MgLi$_2$GeO$_4$ (space group Pc) by r2SCAN => bulk modulus B 86 GPa
GaLi$_3$GeO$_5$ (space group Pna2$_1$) by r2SCAN => bulk modulus B 84 GPa
GeNbSe (space group P4/nmm) by r2SCAN => bulk modulus B 48 GPa
ZrTe$_5$ (space group Cmcm) by r2SCAN => bulk modulus B 18 GPa
WCd7Zn8Si16P32 (space group I-4) by r2SCAN => bulk modulus B 89 GPa
CsBi4Se7 (space group C2/m) by r2SCAN => bulk modulus B 20 GPa
Sc4AgIn3 (space group Im-3m) by r2SCAN => bulk modulus B 77 GPa
TiRh$_3$Fe$_4$Zn$_4$O$_{16}$ (space group P-1) by r²SCAN+U => bulk modulus B 188 GPa
FeGeO$_3$ clinopyroxene by r²SCAN+U => bulk modulus B 125 GPa [measured: FeGeO3 (phase not stated): bulk modulus = 90 GPa]
Sn$_{18}$RhHf$_{36}$P$_{17}$ (space group P-3m1) by r2SCAN => bulk modulus B 120 GPa
AuCo$_2$Y$_5$ (space group I4/mcm) by r2SCAN => bulk modulus B 65 GPa
Rh$_2$NiYB (space group P4/mmm) by r2SCAN => bulk modulus B 186 GPa